crystal & case & theory & remark & stable charge state at the VBM of Si0.75Ge0.25 [e] & charge state with the lowest formation energy for EF at the CBM of Si0.75Ge0.25 [e] \\
\hline
Ni on Si's site near the interface of pseudomorphic Si0.75Ge0.25 on Si(001) & 2.1 Å into the Si0.75Ge0.25 from interface 1, at a site bonded to 4 Si & DFT (r2SCAN) & one site in one model; shallow levels aren't counted & 0.00 & -1 \\
a Si vacancy near the interface of SiO2 on Si0.75Ge0.25(110) strained to Si & 0.8 Å into the Si0.75Ge0.25 from interface 2, at a site bonded to 1 O + 3 Si & HISS & one site in one model; shallow levels aren't counted; includes a wider rearrangement of the stack & 0.00 & -1 \\
O vacancy with added N near the interface of HfO2/SiO2 on Si0.75Ge0.25(001) strained to Si & in a-SiO2, 0.1 Å from Si0.75Ge0.25/SiO2 interface 1 at the top Si0.75Ge0.25(001) surface & TASK & one site in one model; shallow levels aren't counted & 0.00 & -1 \\